With HSE06+D3, we obtain for Br2 Mo1 O1 (space group C2/c) a largest atomic moment of 1.29 μB and a magnetisation of 0.00 T.